{"formula": "β-brass (CuZn)", "sg": "Pm-3m", "xc": "RPBE + Boltzmann transport with electron-phonon scattering", "remark": "the same calculation in r2SCAN missed its lab check on Hall coefficients for a constant mean free path; may not be converged", "ordinary RH at 295 K (low-field limit, negative if electron-like) [×10⁻¹⁰ m³/C]": -0.005}